| compound | system | theory | remark | stable charge with the Fermi level at the VBM of amorphous InGaZn4O7 [e] | stable charge with the Fermi level at the CBM of amorphous InGaZn4O7 [e] |
|---|---|---|---|---|---|
| V_O near the a-Al2O3/a-InGaZn4O7 interface | layer: amorphous Al2O3, distance from interface 1: 0.1 Å, bonded atoms: 2 Al + 2 Zn | HISS | one site in one model; shallow levels aren't counted; a nearby site is lower; a lower state of another sort isn't counted; a lower structure may be missing | 2 | 0.00 |
| V_O with 2 added H near the a-HfO2/a-InGaZn4O7 interface | 0.9 Å into the a-InGaZn4O7 from interface 2 | r2SCAN meta-GGA | one site in one model; shallow levels aren't counted; the passivant doesn't stay bonded at the defect; a nearby site is lower; a lower state of another sort isn't counted; includes a wider rearrangement of the stack | 4 | 2 |